First-principles data

crystal & space group & functional & result \\
\hline
cubic NaSrTlSn & F$\bar{4}$3m, cubic & DFT (r2SCAN) & distance to the next valence band 0.37 eV \\
trigonal YSc$_3$C$_2$Se$_2$ & P3m1, trigonal & DFT (r2SCAN) & permittivity at 633 nm (ε1) 13; permittivity at 633 nm (ε2) 9.9 \\
monoclinic CsNa$_2$MoF$_6$ & P2$_1$/c, monoclinic & hybrid DFT (HSE06) & calculated band gap 3.86 eV \\
triclinic C$_{22}$H$_{14}$N$_8$O$_{14}$ & P$\bar{1}$, triclinic & hybrid DFT (HSE06) & calculated band gap 2.82 eV \\